Simulation summary

Calculations on the (10-1) facet of Sr4ON2 [P2/m] with r2SCAN meta-GGA yield a work function of 1.99 eV.